Q: What does r²SCAN give for a Zn atom (neighbours O at 1.98, 1.99, 2.03, 2.07 and 2.20 Å; nearest metal Zn at 2.78 Å; 4.38 Å from the defect) at interstitial H (charge 0; as H on metal; nearest metals Zn at 1.7 Å, Zn at 1.8 Å, Zn at 2.5 Å, Zn at 3.1 Å and In at 3.3 Å) in amorphous In-Zn-O with In:Zn = 1:2 (remark: a learned potential made the glass; the structure isn't a minimum in HSE06; this form is never the stable one in HSE06)?
A: The integrated s spin density within the atom's PAW sphere is -0.003 electrons, the p-projected spin density integrated over the atomic PAW sphere is 0.002 electrons and the on-site d spin population (PAW sphere) is 0.021 electrons.

Q: What does TASK on r2SCAN geometries give for cubic SiC (3C, F-43m) doped with 7.6×10²⁰ cm⁻³ Ga (1.56% of the Si sites) (neutral dopants in a periodic supercell, undoped r2SCAN lattice parameters, without SOC) (remark: not checked against measurements; one dopant per cell can't show mixed charge states)?
A: The number of mobile holes per impurity atom is 1.

Task: estimate the HISS result for a Si dangling bond (backed by three Si) near the interface of SiO2 on Si0.75Ge0.25(001) strained to Si (0.8 Å into the Si0.75Ge0.25 from interface 2, total charge -1, reaction: Si-H → H in one of that atom's back bonds) (remark: one path at one site in one model; a carrier stays in the bands, so the reacting atoms have another charge; the same calculation in HSE06 missed its lab check).
Answer: ΔE‡ (forward) 1.90 eV, backward barrier 0.37 eV and energy of the final state relative to the initial state 1.53 eV

Q: What does scalar-relativistic ωB97M-V give for an isolated pair of neutral Pd and Tl atoms (lowest electronic state found, relative to the separate atoms) (remark: not checked against measurements; lacks spin-orbit coupling, which matters here)?
A: The two-body interaction energy at 1.1 Å separation is 200.4 eV, the two-body interaction energy at 1.2 Å separation is 131.1 eV, the two-body interaction energy at 1.3 Å separation is 86.52 eV, the two-body interaction energy at 1.4 Å separation is 56.47 eV, the two-body interaction energy at 1.5 Å separation is 36.32 eV and the two-body interaction energy at 1.6 Å separation is 22.82 eV.

Task: estimate the PBEsol on r2SCAN geometries result for an O vacancy (3.8 Å into the amorphous SiO2 from the electrode's outer plane; nearest its centre are Si at 1.3 Å, Si at 1.3 Å and O at 2.3 Å) in a stack of amorphous SiO2 sandwiched between Ru(0001) electrodes with 1.1 additional O atoms/nm² (remark: atoms' shifts narrowly missed their lab check; one small model of the interface).
Answer: defect-induced O 1s core-level binding energy shift (initial-state approximation, single atom at 2.5 Å from the defect centre, highest-valued of 3 groups there) 0.09 eV, defect-induced O 1s BE shift in the initial-state approximation (one atom, 3.5 Å from the defect center) 0.02 eV, defect-induced O 1s BE shift in the initial-state approximation (one atom, 3.6 Å from the defect center) -0.05 eV, defect-induced Si 2p BE shift in the initial-state approximation (one atom, 3.8 Å from the defect center) 0.10 eV, defect-induced Ru 3d BE shift in the initial-state approximation (one atom, 3.8 Å from the defect center) -0.02 eV and defect-induced initial-state Si 2p binding-energy shift for one atom 3.9 Å from the defect center (lower-valued of 2 site types at that distance) -0.01 eV

Task: estimate the r²SCAN result for Ga on Si's site next to P on Ge's site in zinc-blende SiGe (F-43m) (an ordered alloy, in its lowest form at each charge) (remark: not checked against measurements).
Answer: relaxation volume in charge state 0 -2.6 Å3, biaxial strain coefficient of the formation energy, (001) plane, tensile strain positive, charge state q = 0 18 meV/%, minimum ∂E_form/∂ε over orientations, uniaxial tension along [110] with lateral relaxation, charge state 0 8 meV/% and dE_f/dε for uniaxial stress ∥ [110] (ε > 0 in tension, q = 0, max. over orientations) 9 meV/%

Task: estimate the optB88-vdW//rev-vdW-DF2 result for the decomposition of adsorbed Ta(NH)Br to adsorbed TaNBr and adsorbed H on the nitrogen-terminated (10-11) face of ε-TaN (remark: the same calculation in rev-vdW-DF2 missed its lab check).
Answer: activation energy from the adsorbed reactant 0.88 eV

Q: What does LAK on r2SCAN geometries give for the O atom (of those within 4 Å) whose 1s level changes most at an O vacancy holding one H (charge +1) in amorphous In-Ga-Zn-O (In:Ga:Zn = 3:1:1) (remark: such values missed their lab check; a learned potential made the glass; some sites include a lasting rearrangement of the glass)?
A: The mean absolute nuclear quadrupole coupling constant C_Q of oxygen-17 across 12 sites is 3.23 MHz, the smallest absolute ¹⁷O quadrupole coupling constant C_Q among 12 sites is 1.96 MHz, the maximum magnitude of the ¹⁷O quadrupolar coupling constant C_Q over 12 sites is 5.03 MHz and the 1σ variation over 12 sites in the unsigned ¹⁷O NMR quadrupolar coupling C_Q is 1.07 MHz.

Task: estimate the PBEsol + Kubo-Greenwood result for amorphous Rh80C20 (a-Rh80C20) (melt-quench model, fixed atomic positions) (remark: the same calculation in r2SCAN missed its lab check on glasses; some light atoms bonded to each other; not fully relaxed; a learned potential made the glass).
Answer: electrical resistivity in the T → 0 limit 84.6 μΩ·cm

Task: estimate the r2SCAN+rVV10 + SOC result for Cl-for-Se substitution in a suspended 2H Janus WSSe monolayer (remark: such values missed their lab check).
Answer: (0/1+) level relative to the valence band maximum 0.95 eV, (0/1+) level's depth below the conduction band minimum 0.63 eV, ε(+1/0) vs. vacuum -4.48 eV, (1−/0) level relative to the valence band maximum 1.71 eV, (1−/0) level's depth below the conduction band minimum -0.14 eV and ε(0/-1) vs. vacuum -3.71 eV

Q: What does LAK on r2SCAN geometries give for an In atom (neighbours O at 2.10, 2.19, 2.23, 2.27, 2.31, 2.49 and 2.62 Å; nearest metal Ga at 3.13 Å; 4.01 Å from the defect) at an O vacancy (charge +1; the missing O was bonded to 2 In and 1 Ga; nearest metals Ga at 2.0 Å, In at 2.1 Å, In at 2.2 Å, Ga at 3.7 Å and In at 3.7 Å) in amorphous In-Ga-O with In:Ga = 1:1 (remark: a learned potential made the glass; this form is never the stable one in HSE06)?
A: The integrated s spin density within the atom's PAW sphere is 0.003 electrons, the p-projected spin density integrated over the atomic PAW sphere is 0.000 electrons and the on-site d spin population (PAW sphere) is 0.000 electrons.

Q: What does r²SCAN give for an O atom (bonded to 3 Ga; 2.41 Å from the defect) at an O vacancy holding one H (charge -1; as H on metal; the missing O was bonded to 3 Ga; nearest metals Ga at 1.6 Å, Ga at 1.8 Å, Ga at 2.1 Å, Ga at 3.4 Å and Ga at 3.4 Å) in amorphous Ga-Zn-O with Ga:Zn = 5:1 (remark: not checked against measurements; a learned potential made the glass; metals trap two of the electrons, and in HSE06 such forms are almost never as stable as charge +1; without the cell's charged background, about 0.2 eV higher per unit of positive charge; with the core hole its sign may differ)?
A: The initial-state O 1s binding energy relative to the average for oxygen in the defect-free film is -0.58 eV and the initial-state O 1s core-level binding energy shift relative to the same atom in the defect-free structure is -0.48 eV.

Q: What does HSE06 on r2SCAN+rVV10 geometries give for SrTiO3 in the perovskite structure with 1 La and 1 Al substituting for Sr and Ti, respectively, per 4 f.u. (lowest-energy configuration found, (001) film coherently strained to SrMoO3, space group P1) (remark: not checked against measurements; for one orientation of the dopants)?
A: The calculated band gap is 3.64 eV.

Task: estimate the r2SCAN ΔSCF result for an In atom (with a share of the trapped electrons; neighbours O at 2.09, 2.16 and 2.33 Å; nearest metal Zn at 2.63 Å; 4.2 Å from the defect) at interstitial H (charge -1; as a hydroxyl; nearest metals Ga at 2.2 Å, Zn at 2.2 Å, Ga at 2.5 Å, Zn at 2.6 Å and In at 3.1 Å) in amorphous In-Ga-Zn-O (In:Ga:Zn = 4:2:3) (remark: not checked against measurements; a learned potential made the glass; metals trap two of the electrons, and in HSE06 such forms are almost never as stable as charge +1; includes a lasting rearrangement of the glass; without the cell's charged background, about 0.2 eV higher per unit of positive charge).
Answer: indium 3d core-level binding energy minus its mean value in the film without defects 0.09 eV

Task: estimate the DD-RSH-CAM result for a Zn(i) center in c-BN (remark: a lower state may be missing; the guest may have taken a host atom's site; not converged with the cell's size; this method missed its lab check).
Answer: (1−/0) level relative to the valence band maximum 4.65 eV, (1−/0) level's depth below the conduction band minimum 1.89 eV, (2−/1−) level relative to the valence band maximum 5.41 eV and (2−/1−) level's depth below the conduction band minimum 1.13 eV

Task: estimate the RPBE//rev-vdW-DF2 result for CH2CCHC(CH2)O* dissociation to CH2CCHCCH2* + O* at the (111) surface of molybdenum.
Answer: activation energy from the adsorbed reactant 0.77 eV